First-principles data

- P at the Σ5 (310)[001] symmetric tilt grain boundary in bcc Mo, one solute atom per 0.78 nm²: DFT-PBEsol (remark: the same calculation in r2SCAN missed its lab check) segregation energy from a substitutional site in bulk Mo (negative if bound) (most stable site) -1.47 eV